Calculated properties

| formula | system | method | remark | result |
|---|---|---|---|---|
| clean (0001) face of Al2O3 in the alpha phase | surface Al atom (bonded to 5 O; 0.7 Å below the adsorbate-free surface's top heavy atom) beside reacted SiF2 (split into Si (on O) and 2 × F (on Al)), surface coverage 0.73 nm⁻² | HSE06 ΔSCF on r2SCAN+rVV10 geometries | its lab check passed, but had no case like this; its calibration, in a metal, may not carry over; other products may be lower | Al 2p3/2 XPS binding energy referred to the vacuum level of the surface before adsorption and calibrated to a single measured peak 78.68 eV |
| bare Si0.5Ge0.5(100) slab whose surface dimers are buckled with p(2×2) periodicity | Si2H6 adsorbed, A = 1.22 nm² per cell | r2SCAN+rVV10 | one random arrangement of the alloy | dipole moment change per cell upon adsorption (positive end outward = positive) 0.32 e Å; zero-point energy correction to the adsorption energy 0.02 eV; ΔS_ads (harmonic, 250 °C, 1 bar) -145 J/(mol K) |
| baddeleyite-type hafnium dioxide | Al_i migration, path: the lowest for long-range travel within one plane, charge +3 | HSE06 | not checked against measurements | lowest principal value of the elastic dipole difference, saddle point minus orientation-averaged ground state (positive = expansive) -12.3 eV; middle eigenvalue of ΔP = P_saddle − ⟨P_ground state⟩, with ⟨ ⟩ the average over orientations (positive for lattice expansion) 10.1 eV; largest principal value of the saddle-point elastic dipole tensor relative to the orientationally averaged ground-state dipole tensor (positive for lattice expansion) 18.5 eV |
| gaseous NbCl4(NHMe) | name: tetrachloro(methylamido)niobium | binary-encounter-Bethe (BEB) theory on Hartree-Fock orbitals with an ωB97M-V threshold | not checked against measurements; Hartree-Fock's electronic state may differ from DFT's | total ionisation cross section σ_ion for 12 eV electrons 0.237 Å²; total ionisation cross section σ_ion for 15 eV electrons 2.00 Å²; total ionisation cross section σ_ion for 20 eV electrons 6.88 Å²; total ionisation cross section σ_ion for 30 eV electrons 13.6 Å²; total ionisation cross section σ_ion for 50 eV electrons 19.2 Å²; total ionisation cross section σ_ion for 70 eV electrons 20.4 Å² |
| charge-compensated Al/Si co-doped polar orthorhombic ZrO2 (Pca2_1) with Al on 6.25% and Si on 3.12% of cation sites and vacancies on 1.56% of O sites | unstressed, one Zr29Al2SiO63 special quasi-random structure, single-domain, long axis labelled 1, positive 3 along the polarization relative to the fluorite parent phase | HSE06 | not checked against measurements; the polar phase is strongly distorted | elastic constant C11 264 GPa; elastic constant C22 390 GPa; elastic constant C33 397 GPa; elastic constant C23 138 GPa; elastic constant C13 80 GPa; elastic constant C12 109 GPa |
| amorphous InGaZnO4 (a-InGaZnO4) | In atom (with a share of the trapped electrons; neighbours O at 2.09, 2.12 and 2.19 Å; nearest metal Zn at 2.65 Å; 1.49 Å from the defect) at an O vacancy (charge 0; the missing O was bonded to 1 In and 3 Zn; nearest metals In at 1.5 Å, Zn at 2.0 Å, Zn at 2.1 Å, Zn at 2.2 Å and Ga at 3.9 Å) | LAK on r2SCAN geometries | such values missed their lab check, which had only other elements; a learned potential made the glass | ¹¹⁵In C_Q -232 MHz; EFG asymmetry parameter η 0.66 |
| gaseous SiCl2I | name: dichloroiodosilyl radical | B2GP-PLYP-D3(BJ)//ωB97X-D3(BJ) | not checked against measurements | IE_v 8.61 eV; EA_v 2.00 eV; adiabatic electron affinity 2.98 eV; anion vertical detachment energy 3.64 eV |
| clean (001)-oriented C54 TiSi2 surface | N atom (in C4H10N; bonded to 2 C, and to Si and Ti of the surface) of reacted Ta(NtBu)(NEt2)3 (split into C12H29N3Ta (on Si and Ti) and C4H10N (on Si and Ti)), surface coverage 0.64 nm⁻² | RPBE ΔSCF on r2SCAN+rVV10 geometries | its lab check passed, but had no case like this; the thin slab distorts; the surface is metastable, as it has a lower form; other products may be lower | binding energy E_b of the nitrogen 1s level with respect to the Fermi energy after calibration to one experimental line 398.61 eV |
| (0001)-oriented β-Si3N4 covered by NH2 and NH species at respective areal densities of 6.0 and 6.0 per nm² | etch step (*N)2SiF2 + H2S(g) → (*N)SiF2(SH) + *NH (H2S breaking the Si-N back bond; once the site has reacted with 1 HF; the site also has a dative bond to *NH2), simulation cell of 1.50 nm² | r2SCAN+rVV10 | - | Si-S distance at the transition state (a bond that the reaction forms) 2.34 Å; N-H distance at the transition state (a bond that the reaction forms) 1.55 Å; scissile S–H bond length in the transition structure 1.60 Å; scissile Si–N bond length in the transition structure 2.41 Å; lower limit of the transition-state imaginary vibrational frequency 1122 cm-1 |
| Ge–H oxidation in Ge(SiH3)2(OH)–H (SiGe model cluster) by HO2⁻(aq) | extra explicit H2O: 3, etchant: 1 M, path: alternative to the lowest found, mechanism: one-step oxidation | ωB97M-V/SMD//B3LYP-D4 | this method missed its lab check; probably too high, as this functional overestimates saddles with a long O-O bond; ωB97M-V's barriers for Ge and SiGe are far above those from measured etch rates | ΔG‡ at 25 °C (maximum rise in G from the reactants or any prior minimum) 129.5 kJ mol⁻¹ |
| reaction H2* + Cl* → HCl* + H* on Si-terminated MnP-type RhSi(011) (axes b < a < c) | - | harmonic transition-state theory on rev-vdW-DF2 | this method missed its lab check on barriers | log10 of the site-normalized forward rate constant in s⁻¹ at unit coverages, 200 °C -0.4; log10 of the site-normalized forward rate constant in s⁻¹ at unit coverages, 300 °C 1.3; log10 of the site-normalized forward rate constant in s⁻¹ at unit coverages, 400 °C 2.5; log10 of the reverse reaction rate per site in s⁻¹ at unit coverages and 300 °C 10.2 |
| t-zirconium oxide | Hf-for-Zr substitution, growth conditions chosen to minimise the dopant's formation energy, chemical potentials of -0.74 eV (Hf) and -0.49 eV (Zr) referenced to the elements | r2SCAN with HSE06 band edges | not checked against measurements | E_f(q = +2, E_F = E_VBM) -2.35 eV; E_f(q = +1, E_F = E_VBM) -0.64 eV; E_f(q = 0, E_F = E_VBM) 0.15 eV; formation energy ΔE_f with the Fermi level at the center of the bandgap 0.15 eV |